Within optPBE-vdW, rhombohedral Pb2SSe (space group R3m) is found to have a hole mass (harmonic mean over directions) of 0.502 m_e.